First-principles data

r²SCAN gives TaNi3 on SiGe(001) an interface energy of 0.66 J/m². r²SCAN gives YGa<sub>6</sub> deposited on β-Ga<sub>2</sub>O<sub>3</sub>(100) an interface energy of -1.46 J/m². r²SCAN predicts that TaAl<sub>3</sub> deposited on AlGaN<sub>2</sub>(000-1) has an interface energy of 0.61 J/m². r²SCAN predicts that RhSn<sub>2</sub> deposited on diamond(111) has an interface energy of 3.70 J/m². r²SCAN gives VIr deposited on diamond(111) an interface energy of 3.61 J/m². r²SCAN predicts that Ru2Si on Si(001), with segregated Ag has an interface energy of -0.06 J/m². r²SCAN predicts that Ni2In3 on Si(111) has an interface energy of 0.69 J/m². r²SCAN gives Ni<sub>4</sub>B<sub>3</sub> deposited on ZnS(110) an interface energy of 1.70 J/m². r²SCAN predicts that YRh deposited on F-terminated diamond(100) has an interface energy of -2.99 J/m². r²SCAN predicts that ScAu deposited on Ga<sub>2</sub>AsSb(001) has an interface energy of 0.07 J/m². r²SCAN predicts that La<sub>3</sub>S<sub>4</sub> deposited on β-Ga<sub>2</sub>O<sub>3</sub>(001) has an interface energy of -0.82 J/m². r²SCAN gives Ni<sub>3</sub>B deposited on α-Ga<sub>2</sub>O<sub>3</sub>(0001) an interface energy of 1.76 J/m². r²SCAN predicts that Dy deposited on CdTe(001) has an interface energy of -1.86 J/m². r²SCAN predicts that VRh deposited on 3C-SiC(100) has an interface energy of 1.29 J/m². r²SCAN predicts that IrGa deposited on BAs(001) has an interface energy of 0.96 J/m². r²SCAN predicts that Cr deposited on GaN(000-1) has an interface energy of 1.55 J/m². r²SCAN predicts that HfN deposited on β-Ga<sub>2</sub>O<sub>3</sub>(100) has an interface energy of -2.17 J/m². r²SCAN predicts that Pt<sub>2</sub>Te<sub>3</sub> deposited on ZnO(0001) has an interface energy of 1.13 J/m². r²SCAN gives Hf<sub>2</sub>Cu deposited on diamond(110) an interface energy of 2.87 J/m². r²SCAN predicts that Hf<sub>2</sub>Ni deposited on Si(111) has an interface energy of -0.33 J/m². r²SCAN gives YRh deposited on 3C-SiC(110) an interface energy of 1.77 J/m². r²SCAN gives Er<sub>5</sub>Si<sub>3</sub> deposited on Si(100), with interfacial N an interface energy of -0.07 J/m². r²SCAN gives YCu<sub>5</sub> deposited on AlGaAs<sub>2</sub>(001) an interface energy of 0.22 J/m². r²SCAN gives NiSi<sub>2</sub> deposited on ZnO(10-10) an interface energy of 0.90 J/m². r²SCAN predicts that LaSi<sub>2</sub> deposited on Ge(100) has an interface energy of 0.00 J/m². r²SCAN predicts that CuTe deposited on AlN(0001) has an interface energy of 1.85 J/m². r²SCAN predicts that TiSi2 on Si(001), with segregated Zr has an interface energy of 1.19 J/m². r²SCAN gives ScPt<sub>3</sub> deposited on Cd<sub>2</sub>SeTe(110) an interface energy of 1.00 J/m². r²SCAN predicts that Ga on GaAs(001) has an interface energy of 0.79 J/m². r²SCAN gives Er<sub>5</sub>Si<sub>3</sub> deposited on Si(100), with interfacial Cl an interface energy of -0.05 J/m². r²SCAN predicts that K deposited on BeTe(110) has an interface energy of -1.78 J/m². r²SCAN predicts that Pt deposited on 4H-SiC(0001) has an interface energy of -2.17 J/m².